First-principles data

compound & symmetry & functional & remark & magnetization M [μ_B/atom] \\
\hline
orthorhombic Er$_{3}$RhB$_{4}$ & No. 47 & r²SCAN & 4f moments left out & 0.0 \\
monoclinic Sn$_{3}$O$_{2}$Br$_{2}$ & No. 12 & r²SCAN+rVV10 & - & 0.0 \\
ThCo & P63/mmc & r²SCAN+rVV10 & - & 0.0 \\
orthorhombic NaFe$_{10}$Co$_{12}$Bi$_{2}$ & No. 51 & r²SCAN & the magnetic order is undecided & 2.0 \\
monoclinic Cu$_{4}$As$_{7}$TeO$_{24}$ & No. 5 & r²SCAN & the magnetic order is undecided & 0.1 \\
orthorhombic Pt$_{2}$CuHg$_{2}$ & No. 65 & DFT-LDA & - & 0.0 \\
tetragonal Ti$_{4}$Hg$_{2}$Zn$_{3}$ & No. 139 & r²SCAN & the magnetic order is undecided & 0.0 \\
orthorhombic K$_{2}$Cu$_{3}$AlTe$_{4}$ & No. 21 & r²SCAN & - & 0.0 \\
triclinic Ba$_{8}$Pd$_{8}$O$_{23}$ & No. 2 & r²SCAN+U & - & 0.0 \\
orthorhombic Mg$_{2}$Ta$_{2}$Mo$_{3}$N$_{8}$ & No. 36 & GGA-PBEsol & - & 0.0 \\
Mg4InO4N & I4/m & HSE & - & 0.0 \\
Sc3Ti4WTc4Ru4 & Fm-3m & r²SCAN & - & 0.0 \\